PBE predicts that stishovite (silica) has an energy relative to the C2 structure of 162.5 meV/atom.